DFT results

At the r²SCAN+rVV10 level, tetragonal Co1 Sn1 Zn2 [No. 136] shows a computed bandgap of 0.00 eV.
At the DFT (PBEsol) level, trigonal Li1 S4 Sc1 Zn2 [No. 156] (compare: mixture) shows a PBEsol equilibrium volume of 18.39 Å³ per atom and a PBEsol formation energy of -1.298 eV/atom.